Calculated properties

PbSnF4 in C222_1, In(Sn) center, 1 out of 4 by PBEsol -> ΔE_sub 0.96 eV
GaAl5As6 in P3m1, Zn(Al) center (site 4 of 5), 1 out of 15 by RPBE (remark: doubtful: it includes the strain energy of another functional's geometry) -> ΔE_sub 1.16 eV
In2Ga3AlN6 in P3m1, O(N) center (site 3 of 6), 1 out of 24 by PBEsol (remark: doubtful) -> ΔE_sub -1.49 eV
ordered Si0.75Ge0.25C in P-43m, Sb(Ge) center, 1 out of 4 by PET-OMat-S+D3(BJ) (machine-learned potential) -> ΔE_sub 1.97 eV